{"formula": "low-density a-InGaZnO₄ model with ρ = 5.24 g·cm⁻³", "case": "O atom (bonded to 2 In and 1 Ga; to 2 In, 1 Ga and 1 Zn without the defect; 3.08 Å from the defect) at interstitial H (charge +1; as a hydroxyl; nearest metals In at 2.4 Å, In at 2.6 Å, Ga at 2.9 Å, Ga at 3.0 Å and Zn at 3.2 Å)", "xc": "LAK on r2SCAN geometries", "remark": "such values missed their lab check; a learned potential made the glass", "¹⁷O quadrupole coupling constant (C_Q) [MHz]": 2.41}
{"formula": "amorphous SiO2 with 4.1 OH per nm²", "case": "band of the antisymmetric deformation of CH3 bonded to C (2 modes per cell) at the reacting site after the step O-H* + Si(nPr)Cl3 → O-Si(nPr)Cl2* + HCl, 1.5 nm² cell", "xc": "PBEsol", "remark": "not checked against measurements; one small patch, and a learned potential made the glass; the product may have lower forms", "surface-normal component of the infrared intensity per cell [km/mol]": 6.7}